DFT results

According to r2SCAN+U, the (21-1) surface of Y2FeCrO6 in P21/c has a surface energy γ of 1.50 J m-2.